Crystal  Space group  System  Method  Remark  Result
YbCsBr3  Pm-3m, No. 221  -  DFT-r2SCAN  doubtful: two programs disagree under PBEsol; 4f levels left out  calculated smallest valence-to-conduction band gap at the same k-point 5.448 eV
Al2Ga4As3Sb3  P3m1, No. 156  +3% biaxial strain in (0001), no Poisson relaxation  DFT-r2SCAN  -  E(ε) − E(0) 20.15 meV atom⁻¹; average in-plane stress (tensile positive) 3.957 GPa
Sc3LaO6  Imm2, No. 44  +1% (010) biaxial strain  DFT-r2SCAN  -  average volume per atom 12.7 Å³/atom
ZnSnS2  P3m1, No. 156  -  B1WC  doubtful  calculated band-gap energy 0.66 eV
WSr3O6  Fm-3m, No. 225  keeping the Ba3WO6 lattice  mBJ  -  effective mass of electrons 1.14 m_e
Ni2Mo3Ru3  P4mm, No. 99  keeping the W3Mo3Ni2 lattice  MACE-MPA-0 (machine-learned potential)  -  shear modulus (VRH average) 84.77 GPa; isotropic Young's modulus in the Voigt–Reuss–Hill (VRH) scheme 222.0 GPa; stiffness matrix element C11 277.8 GPa; stiffness matrix element C12 149.8 GPa; stiffness matrix element C13 151.6 GPa; stiffness matrix element C33 285.8 GPa
ZnCN2  R-3m, No. 166  -  PET-OMAD-S (machine-learned potential)  -  E_f -0.08 eV/atom
InFeRuNb  F-43m, No. 216  -1.5% (001) biaxial strain  DFT-PBEsol  -  average DOS within approximately ±0.2 eV of the Fermi level 0.250 states/eV per atom; mean magnitude of the group velocity on the Fermi surface 2.141 10⁵ m/s; E(ε) − E(0) 7.295 meV atom⁻¹; average in-plane stress (tensile positive) -5.156 GPa
Li8AuCu  I41/a, No. 88  -0.5% (001) biaxial strain  LDA+SOC  -  average volume per atom 14.5 Å³/atom
NaAgGa2S4  I-42m  -  DFT (LDA)  doubtful: it includes the strain energy of another functional's geometry  E_f -0.75 eV/atom
Ga6Ti5ScLa3  F222, No. 22  -  MACE-MPA-0 (machine-learned potential)  -  shear modulus (VRH average) 15.14 GPa; isotropic Young's modulus in the Voigt–Reuss–Hill (VRH) scheme 41.92 GPa; Poisson's ratio (Voigt–Reuss–Hill average) 0.384; aggregate compressional wave velocity V_P 3.794 km/s; isotropic aggregate V_S 1.644 km/s; Debye temperature from elastic constants 196.9 K
C12H12N2Te2  P-1, No. 2  pressurized to 3 GPa  DFT (LDA)  -  calculated band-gap energy 1.06 eV